With hybrid DFT (HSE06), we obtain for Mo substituting for V in VCrB2 (Amm2) (1 in 7) a density of states within about 0.4 eV of the Fermi energy of 0.358 states/eV per atom.
Calculations on tetragonal YScCr<sub>2</sub>O<sub>8</sub>(100) surface (I-4m2, #119) (10.4 Å film) with DFT (r2SCAN) yield a calculated VBM–CBM gap of 0.00 eV.
With DFT (r2SCAN), we obtain for orthorhombic SrPbCa<sub>2</sub>Zn<sub>2</sub>S<sub>6</sub> (Amm2, #38) an atomic volume of 23.4 Å^3/atom.
With HISS, we obtain for arsenopyrite-type RhP2 (P21/c) a calculated min. direct gap of 1.266 eV.